| Crystal | Space group | System | Method | Remark | Result |
|---|---|---|---|---|---|
| ZrCuAl2 | R-3m | - | DFT (PBEsol) | - | direction-averaged CLTE (PBEsol, full QHA, T = 300 K) 11.1 ×10⁻⁶ K⁻¹; fraction of the positive thermal expansion canceled by negative-Grüneisen modes at 300 K (PBEsol) 0.0 % |
| BiRhTe3 (bismuth rhodium telluride) | No. 62 | - | DFT (PBE) | - | calculated band gap 0.00 eV |
| RbCuFeF6 (rubidium copper iron fluoride) | No. 1 | - | DFT (r2SCAN) | - | enthalpy of formation -2.49 eV atom⁻¹ |
| 3R delafossite CuO2Y | - | - | DFT (PBEsol) | - | volume 15.1 A^3/atom |
| KLuHgF6 (potassium lutetium mercury fluoride) | No. 174 | - | hybrid DFT (HSE06) | - | calculated direct band gap 5.47 eV |
| Ti3Te (titanium telluride) | No. 223 | spin polarisation off | DFT (r2SCAN) | - | enthalpy of formation -0.37 eV atom⁻¹ |
| CdZnS2 (cadmium zinc sulfide) | No. 26 | - | r²SCAN+rVV10 | - | negative of the reaction energy for O2 uptake 3.98 eV per molecule; gravimetric O2 uptake in the first step 26.5 % |
| KCr2O4 (potassium chromium oxide) | No. 59 | - | r²SCAN+rVV10 | the magnetic order is undecided | magnetization M 0.71 μ_B/atom |